RPBE-D3//r²SCAN+rVV10 gives acetylacetone (enol) adsorbed on GaN(0001), with H on three in four of the top Ga atoms (coverage 0.95 per nm², reacted: C5H9O2 (with H from the surface, on Ga)) (remark: not checked against measurements; the slab has an unscreened polarization field; other products may be lower) an E_ads for reactive adsorption from the gas phase (negative if exothermic) of -1.60 eV.
RPBE-D3//r²SCAN+rVV10 gives CF2 on the fully Si–F terminated Si(111) surface (coverage 0.87 per nm², reacted: CF3 (with F from the surface, on Si)) (remark: not checked against measurements; an idealized termination; other products may be lower) an E_ads for reactive adsorption from the gas phase (negative if exothermic) of -1.03 eV.
r²SCAN+rVV10 predicts that ClF3 adsorbed on fluorinated bixbyite In2O3(111) with 3.4 bridging F per nm² (coverage 0.56 per nm², reacted: split into FCl (on O) and 2 × F (on In), 2 Cl-F bonds opened) (remark: not checked against measurements; other products may be lower) has an E_ads for reactive adsorption from the gas phase (negative if exothermic) of -2.93 eV.
rev-vdW-DF2//r²SCAN+rVV10 gives WF6 adsorbed on bare amorphous Al2O3 (coverage 0.90 per nm², reacted: split into WF5 (on Al and O) and F (on Al), 1 W-F bond opened) (remark: not checked against measurements; one small patch, and a learned potential made the glass; other products may be lower) an E_ads for reactive adsorption from the gas phase (negative if exothermic) of -2.84 eV.
vdW-DF2 gives Cu(100) with adsorbed XeF2 and no other surface species or termination layer (coverage 0.99 per nm², reacted: split into Xe (on Cu) and 2 × F (on Cu), 2 Xe-F bonds opened) (remark: the same calculation in r2SCAN+rVV10 missed its lab check) an E_ads for reactive adsorption from the gas phase (negative if exothermic) of -4.89 eV.